Computed values

SmAlH6 (space group R-3m) by a fit to the RPA's screening (on r²SCAN's bands) -> screening parameter μ 1.27 Å⁻¹
cinnabar-type HgSe (space group P3221) by a fit to the RPA's screening (on r²SCAN's bands) -> screening parameter μ 1.22 Å⁻¹
ZnPo (space group F-43m) by a fit to the RPA's screening (on r²SCAN's bands) -> screening parameter μ 1.14 Å⁻¹
Lu2(CN2)3 (space group R32) by a fit to the RPA's screening (on r²SCAN's bands) -> screening parameter μ 1.29 Å⁻¹
Mg2Ga2Te2S3 (space group P-3m1) by a fit to the RPA's screening (on r²SCAN's bands) -> screening parameter μ 1.20 Å⁻¹
AgV3O8 (space group P21/m) by a fit to the RPA's screening (on r²SCAN's bands) -> screening parameter μ 1.33 Å⁻¹
ScGaO3 (space group P63cm) by a fit to the RPA's screening (on r²SCAN's bands) -> screening parameter μ 1.46 Å⁻¹
luzonite-type InGa3P4 (space group P-43m) by a fit to the RPA's screening (on r²SCAN's bands) -> screening parameter μ 1.22 Å⁻¹